Simulation summary

alpha-quartz SiO2(10-10) carrying 7.6 vicinal silanols per square nanometre, band of the O-H stretch of hydrogen-bonded OH bonded to Si (the lower in wavenumber of 2 such; one mode per cell) at the reacting site after the step O-H* + HfCl4 → O-HfCl3* + HCl, lateral cell size 1.3 nm²
functional: DFT-PBEsol
remark: the product may have lower forms
bond length averaged over the stretching bonds: 1.003 Å